Simulation summary

| compound | functional | remark | activation barrier from the separately adsorbed reactants [eV] |
|---|---|---|---|
| reaction NH2* + NH* → NH3* + N* on Mo/N-terminated β-Mo2N(001) | rev-vdW-DF2 | this method missed its lab check | 1.03 |
| *TiF4 + *AlI2 → *AlFI2 + *TiF3 on Al-terminated Al3Ti(110) | r2SCAN+rVV10//rev-vdW-DF2 | the same calculation in rev-vdW-DF2 missed its lab check | 0.70 |